At the rev-vdW-DF2 level, the dissociation of Rh(acac)3* into Rh(acac)2* and acac* on Rh(111) with 23.5 preadsorbed B atoms per nm² (1.57 nm² cell, acac: acetylacetonate) (remark: the layer has a lower arrangement that the search missed; the surface itself rearranges; the search may have missed a lower arrangement of the layer; DFT didn't follow the whole path) shows a r(Rh···O) of the scissile bond in the transition structure of 2.57 Å, an absolute value of the transition-state imaginary frequency, frozen slab of 69 cm-1, a net atomic Bader charges summed over the adsorbate in the transition state of -0.66 e and a zero-point energy correction to the forward activation energy of -0.07 eV.